Simulation summary

compound  space group  method  result
Cs₂TlCu₂Cl₆  C2/m  r2SCAN+U+rVV10  (ρλ)_max (worst transport axis) 304 ×10⁻¹⁶ Ω m²
RbHgIrF₆  P312  DFT (r2SCAN)  Rb 4p orbital occupancy per atom 6.0; rubidium 4p band centre (filled states only, valence band top at zero) -9.73 eV; Hg 5d orbital occupancy per atom 9.9; mercury 5d band centre (filled states only, valence band top at zero) -5.97 eV; Ir 5d orbital occupancy per atom 6.8; iridium 5d band centre (filled states only, valence band top at zero) -1.92 eV